BaAuGa2Ge (I4mm) was studied in r²SCAN, where its λ at the reflectance dip equals 470 nm and its dip reflectance equals 52 %.
Cs$_{2}$SSe$_{2}$Si (C2/m, monoclinic) was studied in r2SCAN+rVV10, where its mean Bader effective charge Q$_{B}$ of Cs equals 0.81 e, its mean Bader effective charge Q$_{B}$ of Si equals 2.44 e, its mean Bader effective charge Q$_{B}$ of Se equals -1.31 e and its mean Bader effective charge Q$_{B}$ of S equals -1.43 e.
Within r²SCAN, Ca6Zn2Sn (Immm) is found to have a mean Bader effective charge Q$_{B}$ of Ca of 1.21 e, a mean Bader effective charge Q$_{B}$ of Zn of -1.82 e and a mean Bader effective charge Q$_{B}$ of Sn of -2.64 e.
Within r2SCAN+rVV10, C$_{14}$H$_{12}$Br$_{2}$CdN$_{4}$S$_{2}$ (P$\bar{1}$, triclinic) is found to have a H–Br nearest-neighbor distance of 2.54 Å and a Cd–Br nearest-neighbor distance of 2.60 Å.
Within r²SCAN, Al$_{4}$IrSi$_{2}$Y (P4/mmm, tetragonal) is found to have an occupation n_4d per Y atom of 2.1, a centre of gravity of the occupied Y 4d states with respect to the Fermi energy of -3.22 eV, an occupation n_5d per Ir atom of 8.3, a centre of gravity of the occupied Ir 5d states with respect to the Fermi energy of -3.81 eV, an occupation n_3p per Al atom of 2.0 and a centre of gravity of the occupied Al 3p states with respect to the Fermi energy of -4.53 eV.
Mn$_{2}$S$_{8}$Zr$_{3}$ (C2/m, monoclinic) was studied in r²SCAN, where its hole eff. mass (b direction) equals 0.83 m0, its hole effective mass at 6° from the c* axis equals 5.5 m0 and its hole eff. mass (6° from a) equals 9.1 m0.
Within r²SCAN, Ca$_{2}$Ge$_{2}$RhRu (P$\bar{4}$m2, tetragonal) is found to have a Fermi-level DOS projected onto Ca 3d orbitals (per eV per Ca atom) of 0.51, a Fermi-level DOS projected onto Ru 4d orbitals (per eV per Ru atom) of 0.59, a Fermi-level DOS projected onto Rh 4d orbitals (per eV per Rh atom) of 0.33, a Fermi-level DOS projected onto Ge 4s orbitals (per eV per Ge atom) of 0.015 and a Fermi-level DOS projected onto Ge 4p orbitals (per eV per Ge atom) of 0.33.
NiPd$_{2}$Pt (P4mm, tetragonal) was studied in r²SCAN, where its mean Bader effective charge Q$_{B}$ of Ni equals 0.43 e, its mean Bader effective charge Q$_{B}$ of Pd equals -0.07 e and its mean Bader effective charge Q$_{B}$ of Pt equals -0.29 e.
Ag$_{8}$Al$_{4}$La (I4/mmm, tetragonal) was studied in r²SCAN, where its ε$_{2}$^inter(3 eV) equals 9.1 and its ε$_{2}$^inter(5 eV) equals 5.1.
Within r²SCAN, Y6SbP3Se2 (C2/m) is found to have an ε$_{2}$^inter(0.5 eV) of 3.9, an ε$_{2}$^inter(0.75 eV) of 1.5, an ε$_{2}$^inter(1 eV) of 1.4, an ε$_{2}$^inter(1.25 eV) of 2.6, an ε$_{2}$^inter(1.5 eV) of 2.7 and an ε$_{2}$^inter(2 eV) of 4.7.
GaTaZr (Ima2, orthorhombic) was studied in r²SCAN, where its small-sphere absorption in water over the 400–700 nm range equals 14 μm²/μm³ and its small-sphere absorption in water over the 700–1350 nm range equals 4.8 μm²/μm³.
Er₂CuGe₄O₁₂ (P-1, no. 2) was studied in r²SCAN, where its 11 component of the elastic stiffness tensor in Voigt notation equals 141 GPa, its 12 component of the elastic stiffness tensor in Voigt notation equals 74.9 GPa, its 13 component of the elastic stiffness tensor in Voigt notation equals 85.8 GPa, its 22 component of the elastic stiffness tensor in Voigt notation equals 177 GPa, its 23 component of the elastic stiffness tensor in Voigt notation equals 83.8 GPa and its 33 component of the elastic stiffness tensor in Voigt notation equals 202 GPa.
Within r2SCAN+rVV10, C$_{28}$H$_{26}$N$_{4}$NiO$_{10}$ (P$\bar{1}$, triclinic) is found to have an occupation n_2p per N atom of 3.7, a centre of gravity of the occupied N 2p states with respect to the top of the valence band of -5.43 eV, an occupation n_1s per H atom of 0.6, a centre of gravity of the occupied H 1s states with respect to the top of the valence band of -6.83 eV, an occupation n_3d per Ni atom of 8.3 and a centre of gravity of the occupied Ni 3d states with respect to the top of the valence band of -1.48 eV.
SSeSi (C2/m, monoclinic) was studied in GW (G0W0 from r2SCAN), where its calculated direct gap E$_{g}$^dir equals 4.52 eV, its QP renormalization factor Z$_{VBM}$ equals 0.78, its Z factor at the conduction band edge equals 0.81, its calculated band gap in the presence of spin-orbit coupling equals 4.11 eV and its calculated direct band gap with SOC equals 4.52 eV.
Within r2SCAN+rVV10, AsCu$_{2}$Te$_{4}$ (P$\bar{4}$2m, tetragonal) is found to have a shear modulus G of 14.3 GPa, a Young modulus of 38.7 GPa, a transverse contraction ratio of 0.35, a density of 6.13 g cm⁻³, a bulk modulus of 43.1 GPa and a universal elastic anisotropy (A$_{U}$) of 0.83.
Within r2SCAN+U, NiGa2O4 (R3m) is found to have an energy separation to the next valence band of the same spin of 0.19 eV.
Within r2SCAN+rVV10, C$_{11}$H$_{10}$CrO$_{3}$ (P2$_{1}$/m, monoclinic) is found to have an occupation n_2p per O atom of 4.5 and a centre of gravity of the occupied O 2p states with respect to the top of the valence band of -6.00 eV.
Within r²SCAN, Pd$_{6}$SSnTe (I4mm, tetragonal) is found to have an ε$_{2}$^inter(3 eV) of 7.0 and an ε$_{2}$^inter(5 eV) of 5.2.
Within r²SCAN, alpha-sodium trioxovanadate(V) is found to have a mean Bader effective charge Q$_{B}$ of Na of 0.90 e, a mean Bader effective charge Q$_{B}$ of V of 2.26 e and a mean Bader effective charge Q$_{B}$ of O of -1.05 e.
Ca$_{2}$O$_{6}$RhSb (P2$_{1}$/c, monoclinic) was studied in r²SCAN, where its occupation n_2p per O atom equals 5.1 and its centre of gravity of the occupied O 2p states with respect to the top of the valence band equals -3.66 eV.
Within r²SCAN, Mg$_{5}$Y$_{3}$ (Cmmm, orthorhombic) is found to have a 11 component of the elastic stiffness tensor in Voigt notation of 56.5 GPa, a 12 component of the elastic stiffness tensor in Voigt notation of 34.2 GPa, a 13 component of the elastic stiffness tensor in Voigt notation of 36.1 GPa, a 22 component of the elastic stiffness tensor in Voigt notation of 90.3 GPa, a 23 component of the elastic stiffness tensor in Voigt notation of 4.7 GPa and a 33 component of the elastic stiffness tensor in Voigt notation of 85.6 GPa.
C$_{34}$H$_{32}$N$_{2}$O$_{4}$ (P$\bar{1}$, triclinic) was studied in r2SCAN+rVV10, where its H–N nearest-neighbor distance equals 1.03 Å, its C–H nearest-neighbor distance equals 1.08 Å, its C–O nearest-neighbor distance equals 1.25 Å and its shortest C–C bond length equals 1.36 Å.
Within r²SCAN, Al$_{12}$Co$_{4}$Y$_{3}$ (P6$_{3}$/mmc, hexagonal) is found to have an ε$_{2}$^inter(3 eV) of 19 and an ε$_{2}$^inter(5 eV) of 11.
Within r2SCAN+rVV10, As$_{2}$Ra$_{3}$S$_{8}$ (P$\bar{3}$m1, trigonal) is found to have a formation energy relative to the convex hull of 0.0 meV atom⁻¹, an E$_{coh}$ per atom of 4.04 eV atom⁻¹, a density of 4.99 g cm⁻³ and a ΔE$_{f}$ with SOC of -1.290 eV atom⁻¹.